{"compound": "monoclinic Ag3 O8 Pd1 Sc3", "space_group": "No. 12", "method": "PBEsol+DMFT", "largest lasting magnetic moment of any d shell in the paramagnetic regime [μB]": 0.018, "instantaneous d-shell moment (maximum over sites) [μB]": 1.113}
{"compound": "cubic Ag1 Zn2 Zr1", "space_group": "No. 225", "method": "LDA (VWN)", "DOS near EF (about ±0.2 eV) [states/eV per atom]": 0.469, "mean Fermi speed [10⁵ m/s]": 4.921}
{"compound": "Co3IrAl4", "space_group": "Pmmm", "method": "DFT-HSE06", "DOS near EF (about ±0.4 eV) [states/eV per atom]": 0.230, "G_VRH [GPa]": 148.0, "polycrystalline Young's modulus (Hill) [GPa]": 361.2, "Poisson's ratio (Hill)": 0.221, "polycrystalline P-wave velocity [km s⁻¹]": 7.001, "polycrystalline transverse sound velocity [km s⁻¹]": 4.191}
{"compound": "cubic Hf1 Rh1 Ru1 Zr1 (110) surface", "space_group": "No. 216", "system": "6.9 Å thick film", "method": "HLE17", "work function φ [eV]": 4.51}
{"compound": "cubic Co1 Mn1 Rh1 Zn1", "space_group": "No. 216", "system": "neutral Co on the Mn site, 32-site supercell", "method": "DFT-r2SCAN", "DOS near EF (about ±0.4 eV) [states/eV per atom]": 0.815, "degree of spin polarisation around EF [%]": -36.19, "cell spin magnetic moment [μB]": 42.05, "max. atomic spin moment ms [μB]": 3.670}
{"compound": "tetragonal Al2 Mo3 Ta1 W2", "space_group": "No. 107", "method": "OFR2", "volume [Å³ per atom]": 15.7}
{"compound": "La8AgSn2", "space_group": "C2/m", "system": "(100) surface, 9.4 Å film", "method": "DFT-r2SCAN", "DOS near EF (about ±0.2 eV) [states/eV per atom]": 0.910}
{"compound": "trigonal Co2 In3", "space_group": "No. 164", "method": "DFT-r2SCAN", "a-axis lattice constant [angstrom]": 4.400, "c lattice constant [angstrom]": 5.325, "ρ [g/cm3]": 8.598, "mean nearest-neighbour distance [angstrom]": 2.636, "separation of the closest pair of atoms [angstrom]": 2.632}
{"compound": "orthorhombic Au1 Ga3 Sc4", "space_group": "No. 25", "system": "neutral native Sc interstitial, 32-atom cell, chemical potentials of the pure elements", "method": "N12", "remark": "doubtful: it includes the strain energy of another functional's geometry", "ΔEf [eV]": 2.35}
{"compound": "tetragonal Br12 Cs4 Pb3 Sn1", "space_group": "No. 87", "method": "MACE-MPA-0 (machine-learned potential)", "volume [Å³ per atom]": 41.9}
{"compound": "tetragonal ordered Mg0.5Zn0.5O (100) surface", "space_group": "No. 115", "system": "14.6 Å thick film", "method": "OFR2", "remark": "doubtful: it includes the strain energy of another functional's geometry", "surface energy σ [J/m^2]": 1.30}
{"compound": "rhombohedral Al6 As1 P5", "space_group": "No. 146", "method": "PET-MAD-S 1.6+D3(BJ) (machine-learned potential)", "bulk modulus B [GPa]": 82}